Calculated properties

Compound & System & Theory & Remark & 0 K bond dissociation energy [eV] \\
\hline
the gas-phase dissociation AsOCl → AsO + Cl & - & r2SCAN-D4//ωB97X-D3(BJ) & not checked against measurements & 3.54 \\
reaction ScCl$_3$(C$_2$H$_4$)(g) → ScCl$_2$(C$_2$H$_4$)(g) + Cl(g) & - & r2SCAN-D4//ωB97X-D3(BJ) & not checked against measurements & 4.42 \\
gas-phase dissociation WO2(OH)(OtBu) → WO2(OtBu) + OH & - & PBE0-D3(BJ)//ωB97X-D3(BJ) & not checked against measurements & 5.02 \\
gas-phase dissociation ZnMe(CH2tBu) → Zn(CH2tBu) + CH3 & - & ωB97M-V//ωB97X-D3(BJ) & not checked against measurements & 3.14 \\
reaction NCO(g) → CN(g) + O(g) & parent molecule: the neutral radical of the isocyanato ligand & r2SCAN-D4//ωB97X-D3(BJ) & not checked against measurements & 6.22 \\
gas-phase dissociation InMe(NiPr2) → In(NiPr2) + CH3 & - & PBE0-D3(BJ)//ωB97X-D3(BJ) & not checked against measurements & 0.74 \\
gas-phase dissociation Ru(C4H6) → Ru + 1,3-C4H6 & ligand: butadiene & PBE0-D3(BJ)//ωB97X-D3(BJ) & not checked against measurements; an atom's spin-orbit lowering may be too small & 2.26 \\
gas-phase dissociation PtMe → Pt + CH3 & - & CCSD(T)//ωB97X-D3(BJ) & not checked against measurements; a ground state's spin is unsure & 2.97 \\